## monoclinic HfO2 [P21/c], complex of yttrium incorporated on the hafnium sublattice and hydrogen in an interstitial position (Y_Hf–H_i), charge +1, spin 1/2, about C1 symmetry, nucleus: O with 3 Hf at 2.06 to 2.16 Å, 2.64 Å from the atom with the most spin
HSE06 hybrid DFT results
¹⁷O principal hyperfine coupling constant (smallest in magnitude): 0.01 MHz
¹⁷O A-tensor eigenvalue of intermediate magnitude: -0.13 MHz
oxygen-17 hyperfine interaction tensor eigenvalue farthest from zero: -43.0 MHz
core-polarisation term of the isotropic ¹⁷O HFCC: 12.1 MHz

## the gas-phase protolysis Pt(MeCp)(CH3)2Cl + HCl → Pt(MeCp)(CH3)Cl2 + CH4
r2SCAN-D4//ωB97X-D3(BJ) results
remark: the same calculation in ωB97M-V missed its lab check on activation energies
298 K enthalpy of the transition structure for elementary step 2 of 2 on the singlet PES relative to infinitely separated reactants: 112.7 kJ/mol